| compound | space group | system | method | result |
|---|---|---|---|---|
| K$_{2}$Sc$_{6}$S$_{9}$ | P$\bar{3}$1m | - | r2SCAN meta-GGA | volume per atom 23 Å3/atom |
| Sc$_{4}$ZrN$_{4}$ | C2/m | - | r2SCAN meta-GGA | total magnetic moment per atom 0.0 Bohr magnetons per atom |
| CuInMo$_{2}$O$_{8}$ | C2/c | - | r2SCAN meta-GGA | total magnetic moment per atom 0.0 Bohr magnetons per atom |
| CsScO2 | P4/nmm | (001) surface | r2SCAN meta-GGA | VBM depth below vacuum 3.0 eV |